Simulation summary

Cmcm ZrSi2(010) on I-43d Bi4Ge3O12(100); r2SCAN+rVV10 (remark: this method failed a lab check: work of separation); W_sep: 2.26 J m⁻²